| crystal | symmetry | case | theory | result |
|---|---|---|---|---|
| BiSr$_4$SbTe | I2$_1$2$_1$2$_1$ | light: sun, lifetime: 1, gap: HSE06, bands: semilocal | a photovoltaic cell's simulation (drift-diffusion, with HSE06's gap and AMSET on r²SCAN's bands) | solar cell efficiency 15.3 %; Voc (solar illumination) 0.81 V; short-circuit current per unit incident power under solar illumination 241 mA/W; FF under sunlight 78 % |
| BiAsTeSe$_2$ | R3m | - | a photovoltaic cell's simulation (drift-diffusion, with HSE06's gap and AMSET on r²SCAN's bands) | solar cell efficiency 0 % |
| Hg$_2$MgSe$_3$ | Imm2 | - | a photovoltaic cell's simulation (drift-diffusion, with HSE06's gap and AMSET on r²SCAN's bands) | solar cell efficiency 10.5 %; FF under sunlight 65 %; short-circuit current per unit incident power under solar illumination 428 mA/W; Voc (solar illumination) 0.37 V |
| InZn$_3$AsTe$_3$ | Pmm2 | light: sun, lifetime: 1, gap: HSE06, bands: semilocal | a photovoltaic cell's simulation (drift-diffusion, with HSE06's gap and AMSET on r²SCAN's bands) | solar cell efficiency 19.1 %; Voc (solar illumination) 0.85 V; short-circuit current per unit incident power under solar illumination 283 mA/W; FF under sunlight 80 % |
| CdMgGe$_2$As$_2$P$_2$ | C2 | light: sun, lifetime: 1, gap: HSE06, bands: semilocal | a photovoltaic cell's simulation (drift-diffusion, with HSE06's gap and AMSET on r²SCAN's bands) | solar cell efficiency 18.1 %; Voc (solar illumination) 1.01 V; short-circuit current per unit incident power under solar illumination 217 mA/W; FF under sunlight 82 % |
| AlCdSbSe | Pca2$_1$ | light: sun, lifetime: 1, gap: HSE06, bands: semilocal | a photovoltaic cell's simulation (drift-diffusion, with HSE06's gap and AMSET on r²SCAN's bands) | solar cell efficiency 18.4 %; Voc (solar illumination) 0.98 V; short-circuit current per unit incident power under solar illumination 230 mA/W; FF under sunlight 81 % |
| ZnIn2P2Te | Imm2 | light: sun, lifetime: 1, gap: HSE06, bands: semilocal | a photovoltaic cell's simulation (drift-diffusion, with HSE06's gap and AMSET on r²SCAN's bands) | solar cell efficiency 19.3 %; Voc (solar illumination) 0.83 V; short-circuit current per unit incident power under solar illumination 293 mA/W; FF under sunlight 79 % |
| In$_4$Zn$_2$HgSe$_9$ | P1 | - | a photovoltaic cell's simulation (drift-diffusion, with HSE06's gap and AMSET on r²SCAN's bands) | solar cell efficiency 18.2 %; FF under sunlight 79 %; short-circuit current per unit incident power under solar illumination 255 mA/W; Voc (solar illumination) 0.90 V |